{"formula": "tetragonal Co5 Pt2 Rh1", "sg": "I4/mmm", "case": "neutral platinum vacancy, 32-atom cell, from the pure elements", "xc": "DFT (PBEsol)", "ΔEf [eV]": 2.6}
{"formula": "hexagonal Ba7 Cl2 F12", "sg": "P-6", "case": "substitutional selenium impurity at the chlorine site (18-fold site), 1 in 4", "xc": "DFT (r2SCAN)", "calculated largest spacing between adjacent energy levels near the Fermi level [eV]": 4.872, "calculated energy gap between occupied and unoccupied states [eV]": 0.000}
{"formula": "HfTiN2", "sg": "P63/mmc", "case": "(11-20) surface, 6.1 Å film", "xc": "mBEEF", "calculated energy band gap [eV]": 0.0}
{"formula": "HgPtCl6", "sg": "C2/m", "case": "sheet, 1 layer", "xc": "HSE06+D3", "E_vac − E_CBM [eV]": 5.1}